When tetragonal Fe2B is calculated with PBEsol with spin-orbit coupling in second variation, the PBEsol orbital moment on the atom with the largest magnetic moment is 0.051 μB.